Compound & Case & Theory & Remark & Result \\
\hline
hydroxylated α-cristobalite SiO2(101) with 4.9 single silanols per nm² & etch step (*O)3Si(OH) + HF(g) + MeOH(g) → (*O)3SiF + CH3OH(g) + H2O(g) (HF replacing OH, with MeOH as the proton's relay), simulation cell with a 1.63 nm² cross-section parallel to the surface & r2SCAN+rVV10 & this method missed its lab check on barriers & intrinsic activation energy (relative to the adsorbed reactant) 0.90 eV; energy of the TS referenced to the separated reactants -0.56 eV; reverse barrier height referenced to the adsorbed products 0.91 eV; effective activation energy Ea,eff (largest uphill climb from any state to a later one, desorption included) 1.13 eV \\
amorphous HfO2 with 6.7 OH per nm² & reaction O-H* + Hf(OtBu)4 → O-Hf(OtBu)3* + tBuOH (Hf(OtBu)4 = tetrakis(tert-butoxo)hafnium), 2.39 nm² cell & optB88-vdW//r2SCAN+rVV10 & r2SCAN+rVV10 missed its lab check on barriers; one patch of a glass that a learned potential made & Ea from the adsorbed state 0.39 eV; transition-state energy referenced to the reactants at infinite separation -2.05 eV \\
amorphous Al2O3 surface bearing 7.2 OH groups per nm² & reaction C2H3O2* + H2 → AcOH + H* at a full inhibitor layer of acetic acid (bound by AcOH + OH* → C2H3O2* + H2O; 5.4 per nm²), cell footprint 1.11 nm² & HSE06-D3(BJ)//r2SCAN+rVV10 & r2SCAN+rVV10 missed its lab check on layers' densities and losses; one patch of a glass that a learned potential made; the reference surface relaxed to a lower form; the slab has a lower form & Ea from the adsorbed state 1.36 eV; transition-state energy referenced to the reactants at infinite separation 1.26 eV; energy of the adsorbed products relative to the separated reactants 1.17 eV; reaction energy including product desorption, relative to the separated reactants 1.75 eV; reaction energy for desorption of the gaseous product 0.57 eV \\
amorphous Si3N4 with surface densities of 4.3 NH2 and 4.3 NH per nm² & reaction N-H* + Ru(chd)(CO)3 → N-Ru(CO)3(chd·H)* (Ru(chd)(CO)3 = tricarbonyl(1,3-cyclohexadiene)ruthenium), cell footprint 1.16 nm² & r2SCAN+rVV10 & this method missed its lab check on barriers; a lower path may exist; its edge-sharing tetrahedra may be unusually reactive; one patch of a glass that a learned potential made; the slab has a lower form & Ea from the adsorbed state 2.34 eV; transition-state energy referenced to the reactants at infinite separation 1.54 eV \\